Calculated properties

| formula | system | functional | La-C distance at the transition state (a bond that the reaction breaks, longest of 5) [Å] | TS imaginary frequency (lower bound) [cm⁻¹] |
|---|---|---|---|---|
| (101) surface of α-cristobalite SiO2 with 4.9 Q³ silanols per nm² | reaction O-La(iPrCp)2* + H2O + H2O → O-La(iPrCp)(OH)* + iPrCpH + H2O (co-reactant's ligand exchange; following O-H* + La(iPrCp)3 → O-La(iPrCp)2* + iPrCpH; the grafted La is bonded to two O and two OH of the surface), cell area 1.63 nm² | r2SCAN+rVV10 | 4.34 | 917 |